First-principles data

amorphous In-Ga oxide (In:Ga = 1:2), O atom (neighbours Ga at 1.83 Å (which has 4 O), Ga at 1.89 Å (4 O), Ga at 1.97 Å (5 O); 2.29 Å from the defect) at an O vacancy holding one H (charge +1; as H on metal; the missing O was bonded to 4 Ga; nearest metals Ga at 1.8 Å, Ga at 2.0 Å, Ga at 2.2 Å, Ga at 2.2 Å and Ga at 3.3 Å) / r2SCAN ΔSCF (remark: not checked against measurements; a learned potential made the glass; without the cell's charged background, about 0.2 eV higher per unit of positive charge) / ΔBE(O 1s) relative to the O mean in the defect-free film: 0.53 eV
amorphous In-Ga-Zn oxide (In:Ga:Zn = 1:1:2), O atom (neighbours Zn at 1.90 Å (which has 4 O), Zn at 2.17 Å (5 O), In at 2.20 Å (4 O), In at 2.34 Å (6 O); 2.48 Å from the defect) at interstitial H (charge -1; as H on metal; nearest metals Zn at 1.8 Å, In at 1.9 Å, Zn at 2.9 Å, Ga at 3.0 Å and Zn at 3.2 Å) / r2SCAN ΔSCF (remark: not checked against measurements; a learned potential made the glass; usually not the lowest form at this charge; without the cell's charged background, about 0.2 eV higher per unit of positive charge) / ΔBE(O 1s) relative to the O mean in the defect-free film: -0.76 eV
amorphous Al2O3 layer between (001)-oriented TiN electrodes with an additional 5.2 oxygen atoms per square nanometre, added O atom (bonded to 5 Ti at 2.06 to 2.25 Å; in the electrode's outer plane) at O on N's site (in the electrode's outer plane) in a stack / LAK ΔSCF on r2SCAN geometries (remark: atoms' shifts narrowly missed their lab check; one small model of the interface; the stack has a lower, rebuilt form; the shift's zero is unsure by a few tenths of an eV) / O 1s XPS chemical shift from the mean binding energy 3–5.5 Å from the metal electrode in defect-free amorphous Al2O3: -0.17 eV
a-Al2O3 on a-In3GaZn2O8, O atom (bonded to 1 Ga at 1.81 Å, 1 Zn at 1.87 Å and 1 In at 2.15 Å; 4.9 Å from the defect's centre; 1.8 Å into the amorphous In3GaZn2O8 from the interface) at an O vacancy (charge 0; 0.1 Å into the amorphous In3GaZn2O8 from the interface) in a stack / HSE06 ΔSCF (remark: atoms' shifts narrowly missed their lab check; one small model of the interface; not converged with the cell's size) / EB − ⟨EB⟩ for O 1s (average taken inside the amorphous In3GaZn2O8 without the defect): -0.80 eV
amorphous InGaZnO4, O atom (neighbours Ga at 1.80 Å (which has 4 O), Ga at 1.90 Å (5 O), Zn at 1.93 Å (4 O); 3.62 Å from the defect) at an O vacancy holding one H (charge -1; as H on metal; the missing O was bonded to 2 In, 1 Ga and 1 Zn; nearest metals In at 2.1 Å, Ga at 2.1 Å, Zn at 2.2 Å, In at 2.3 Å and Zn at 3.3 Å) / LAK ΔSCF on r2SCAN geometries (remark: not checked against measurements; a learned potential made the glass; it may ionize in a larger cell; metals trap two of the electrons, and in HSE06 such forms are almost never as stable as charge +1; without the cell's charged background, about 0.2 eV higher per unit of positive charge) / ΔBE(O 1s) relative to the O mean in the defect-free film: -0.03 eV
amorphous SiO2 surface at a coverage of 4.1 OH per nm², O atom (in a molecule with no bond to the surface; bonded to C and Si; accepting an H bond from O; one of 2 alike) of intact adsorbed Si(nPr)(OMe)3, coverage 0.69 per nm² / HSE06 ΔSCF on r2SCAN+rVV10 geometries (remark: not checked against measurements; one small patch, and a learned potential made the glass; the surface is metastable, as it has a lower form) / core-level O 1s binding-energy shift (relative to O bonded to C and Si in gaseous Si(nPr)(OMe)3): 0.37 eV
Ir(111) slab with a p(2×2) array of O adatoms in threefold fcc positions (¼ monolayer), O atom (bonded to H and C, and to Ir of the surface; donating an H bond to O) of intact adsorbed MeOH, coverage 0.98 per nm² / RPBE ΔSCF on r2SCAN+rVV10 geometries (remark: not checked against measurements) / core-level O 1s binding-energy shift (relative to O bonded to H and C in gaseous MeOH, after adding the adsorbate-free surface's work function): -0.57 eV
SiO2/Si0.75Ge0.25(001) stack with the Si0.75Ge0.25 coherently strained to silicon, O atom (bonded to 2 Si at 1.61 to 1.62 Å with an angle of 157°; 4.7 Å into the amorphous SiO2 from the interface) in a stack / r2SCAN ΔSCF on HSE06 geometries (remark: atoms' shifts narrowly missed their lab check; one small model of the interface; the alloy is an ordered stand-in) / O 1s core-level shift with respect to the mean binding energy in the a-SiO2 interior: 0.15 eV
HfSiO4 in I41/amd, interstitial H, charge +1, atom: O with 1 H at 1.00 Å, 1 Si at 1.71 Å and 2 Hf at 2.29 to 2.48 Å, 1.0 Å from the defect / r2SCAN ΔSCF (remark: such values missed their lab check) / O 1s core-level shift relative to the perfect crystal: 2.81 eV / O 1s initial-state CLS vs. defect-free bulk: 2.37 eV / final-state term of the O 1s CLS (referenced to the defect-free bulk): 0.44 eV
a-GaZnO (Ga:Zn = 1:1), O atom (neighbours Zn at 1.96 Å (which has 4 O), Zn at 1.98 Å (4 O), Zn at 2.02 Å (4 O), Zn at 2.09 Å (5 O)), defect-free, quenched sample 2 / LAK ΔSCF on r2SCAN geometries (remark: not checked against measurements; a learned potential made the glass) / ΔBE(O 1s) relative to the O mean in the defect-free film: -0.57 eV
Ru/a-HfO2/Ru junction with (0001)-oriented electrodes, O atom (bonded to 3 Hf at 2.01 to 2.14 Å; 5.0 Å into the amorphous HfO2 from the electrode's outer plane) in a stack / LAK ΔSCF on r2SCAN geometries (remark: atoms' shifts narrowly missed their lab check; one small model of the interface; the stack has a lower, rebuilt form; the shift's zero is unsure by a few tenths of an eV) / O 1s peak shift toward higher binding energy from the average position in a-HfO2 at 3 to 5.5 Å from the metal surface: 0.05 eV
o-phase Hf0.5Zr0.5O2(100) on an amorphous SiO2 layer, O atom (bonded to 1 Zr at 2.08 Å and 2 Hf at 2.10 to 2.23 Å; 1.9 Å into the orthorhombic Hf0.5Zr0.5O2 from the interface) in a stack / r2SCAN ΔSCF on HSE06 geometries (remark: atoms' shifts narrowly missed their lab check; one small model of the interface; the alloy is an ordered stand-in) / O 1s photoelectron peak shift in binding energy, zeroed at the mean line within the orthorhombic Hf0.5Zr0.5O2 film: 0.05 eV
a-InGaO (In:Ga = 1:1), O atom (neighbours Ga at 1.86 Å (which has 5 O), In at 2.05 Å (5 O), In at 2.24 Å (6 O)), defect-free, quenched sample 3 / LAK ΔSCF on r2SCAN geometries (remark: not checked against measurements; a learned potential made the glass) / ΔBE(O 1s) relative to the O mean in the defect-free film: -0.26 eV
SiO2/Si(001) (model 2), O atom (bonded to 2 Si at 1.62 Å with an angle of 132°; 3.2 Å from the defect's centre; 4.8 Å into the amorphous SiO2 from the interface) at interstitial H (charge -1; 3.8 Å into the amorphous SiO2 from the interface) in a stack / PBEsol ΔSCF on HSE06 geometries (remark: atoms' shifts narrowly missed their lab check; one small model of the interface) / XPS binding-energy shift of O 1s from the same atom's defect-free value: -0.47 eV / O 1s chemical shift due to initial-state effects, relative to the same atom in the defect-free system: -0.47 eV / contribution of final-state screening to the oxygen 1s XPS shift compared with the same atom without the defect: 0.00 eV
amorphous In2O3, O atom (of a hydroxyl; neighbours In at 2.27 Å (which has 4 O), In at 2.32 Å (5 O), In at 2.34 Å (5 O); H at 0.993 Å; 0.99 Å from the defect) at interstitial H (charge -1; as a hydroxyl; nearest metals In at 2.6 Å, In at 2.7 Å, In at 2.8 Å, In at 2.8 Å and In at 3.1 Å) / LAK ΔSCF on r2SCAN geometries (remark: a learned potential made the glass; it may ionize in a larger cell; metals trap two of the electrons, and in HSE06 such forms are almost never as stable as charge +1; includes a lasting rearrangement of the glass; without the cell's charged background, about 0.2 eV higher per unit of positive charge) / ΔBE(O 1s) relative to the O mean in the defect-free film: 1.46 eV
baddeleyite-type HfO2, Te-for-O substitution (Te(O)), charge 0, on the O site with 3 Hf at 2.04 to 2.14 Å, atom: O with 3 Hf at 2.03 to 2.38 Å, 2.8 Å from the defect / r2SCAN ΔSCF (remark: such values missed their lab check) / O 1s core-level shift relative to the same site in the perfect crystal: -0.57 eV / O 1s core-level binding energy shift relative to the average over O sites in the perfect crystal: -0.82 eV / initial-state contribution to the O 1s core-level shift relative to the same site in the perfect crystal: -0.31 eV / core-hole screening component of the oxygen 1s XPS chemical shift vs. the same crystallographic site in the defect-free crystal: -0.26 eV